Computed values

| formula | space group | functional | real part of the dielectric constant at a wavelength of 633 nm | imaginary permittivity ε″ at 633 nm |
|---|---|---|---|---|
| PtAuSe4 | C2/m | r²SCAN+rVV10 | -7.6 | 23 |
| RuTiZr | P4/nmm, tetragonal | r2SCAN | 5.7 | 27 |
| AlNi2Mg3 | Fd-3m, cubic | r2SCAN | -11 | 30 |
| AlAg3Sr2 | Cm, monoclinic | r2SCAN | -8.2 | 15 |
| Cd3PdY3Ge2 | P-62m, hexagonal | r2SCAN | 5.9 | 18 |
| Sr3Rh4Sb4 | I-43m | r2SCAN | 2.7 | 12 |
| Zn2Ag2CaBa | P-3m1, trigonal | r2SCAN | -11 | 12 |
| SnInSc4N2 | P-6m2, hexagonal | r2SCAN | -2.5 | 13 |
| BiAg2SbTe4 | I-4m2, tetragonal | r²SCAN+rVV10 | -0.13 | 28 |
| Sn2PdMgSr | P4/nmm, tetragonal | r2SCAN | 1.7 | 11 |
| Au3Y2Si | Pmm2, orthorhombic | r2SCAN | -3.6 | 16 |
| LaSnO | P4/nmm | r2SCAN | -0.33 | 7.5 |
| Sc8MgC5 | C2/m | r2SCAN | 3.9 | 12 |
| PtNiFeMo | I-4m2, tetragonal | r2SCAN | 0.54 | 33 |
| Au4Sr3Ge4 | Immm, orthorhombic | r2SCAN | -8.0 | 12 |
| Sn3RhBa | I4mm, tetragonal | r2SCAN | 0.07 | 14 |
| Al5IrRh4 | P4/mmm, tetragonal | r2SCAN | 1.1 | 14 |
| Nb5TiC4 | C2/m, monoclinic | r2SCAN | 4.8 | 22 |
| SnPdBaGe2 | I4mm, tetragonal | r2SCAN | 0.40 | 16 |
| Sn3Ni2Y | I4/mmm, tetragonal | r2SCAN | 1.8 | 19 |
| BiAu4Mn | P4/mmm, tetragonal | r2SCAN | -12 | 19 |
| Ga6Ni4Ba | P-6m2, hexagonal | r2SCAN | -10 | 18 |
| AlPdNb | Cmcm, orthorhombic | r2SCAN | -4.6 | 18 |
| NbTi2C2 | C2/c, monoclinic | r2SCAN | 2.6 | 18 |
| AuLa4GeN | Cmcm, orthorhombic | r2SCAN | 1.1 | 15 |
| NiSrGe2 | Cmcm, orthorhombic | r2SCAN | -1.6 | 11 |
| Cu15Ni2Sr2 | R-3m, rhombohedral | r2SCAN | -10 | 16 |
| RhY2As2 | P6_3/mmc, hexagonal | r2SCAN | 4.0 | 8.2 |
| SnGa2Mg2 | P4/mbm, tetragonal | r2SCAN | -36 | 15 |
| Hf2Zr3 | C2/c | r2SCAN | -1.8 | 30 |
| Sn2CuPd4Sr | R-3m, rhombohedral | r2SCAN | -5.9 | 10 |
| Y2ScRh3 | P4/mmm | r2SCAN | -4.7 | 9.8 |